We ran r2SCAN+SOC on orthorhombic MoCu2 [No. 63] (lattice fixed to that of TiCu2) and found that its electronic density of states near the Fermi level (within about 0.4 eV) is 0.788 states/eV per atom.

When orthorhombic W4AlGa [No. 65] is calculated with DFT-HSE06 (remark: doubtful: the average over energy may be far from the value at the Fermi level itself, and can even change the other way), the electronic density of states near the Fermi level (within about 0.4 eV) is 0.522 states/eV per atom.

We ran WC on tetragonal W2GeSi3 [No. 129] and found that its electronic density of states near the Fermi level (within about 0.4 eV) is 0.162 states/eV per atom.

When Cr3WSi8 [C222] is calculated with DFT-r2SCAN, the electronic density of states near the Fermi level (within about 0.4 eV) is 0.250 states/eV per atom and the frequency of the highest optical mode at Γ in the computed cell is 488.2 cm⁻¹.

We ran DFT-PBEsol on Sn4SiGe5 [Imm2] and found that its electronic density of states near the Fermi level (within about 0.4 eV) is 0.114 states/eV per atom, its G_VRH is 31.24 GPa, its Young's modulus (Voigt–Reuss–Hill average) is 78.95 GPa, its frequency of the highest optical mode at Γ in the computed cell is 344.1 cm⁻¹, its ΔE_mix vs. Imm2 Sn2Si3 and Imm2 Sn2Ge3 is 0.448 meV atom⁻¹ and its Hill-averaged Poisson ratio is 0.264.

When orthorhombic Ba2Ga3Si [No. 38] is calculated with DFT-HSE06, the electronic density of states near the Fermi level (within about 0.4 eV) is 0.454 states/eV per atom.

When monoclinic Cd2PdPtH8 [No. 12] is calculated with DFT-HSE06, the electronic density of states near the Fermi level (within about 0.4 eV) is 0.046 states/eV per atom.

We ran DFT (LDA) on monoclinic ScGe [No. 11] and found that its electronic density of states near the Fermi level (within about 0.4 eV) is 0.505 states/eV per atom.

When orthorhombic In2Al2NSb3 [No. 25] is calculated with rMS-RPBEl, the electronic density of states near the Fermi level (within about 0.4 eV) is 0.197 states/eV per atom.

We ran DFT-HSE06 on tetragonal HfAg5 [No. 123] and found that its electronic density of states near the Fermi level (within about 0.4 eV) is 0.449 states/eV per atom.

We ran DFT-PBEsol on monoclinic Ca2ZnCd3Ga2Al2 [No. 5] and found that its electronic density of states near the Fermi level (within about 0.4 eV) is 0.347 states/eV per atom, its G_VRH is 29.70 GPa, its Young's modulus (Voigt–Reuss–Hill average) is 76.53 GPa, its frequency of the highest optical mode at Γ in the computed cell is 264.7 cm⁻¹, its ΔE_mix vs. Imm2 CaZn2GaAl and Imm2 CaCd2GaAl is 5.389 meV atom⁻¹ and its Hill-averaged Poisson ratio is 0.288.

We ran r2SCAN+SOC on hexagonal HfMoN2 [No. 174] and found that its electronic density of states near the Fermi level (within about 0.4 eV) is 0.194 states/eV per atom.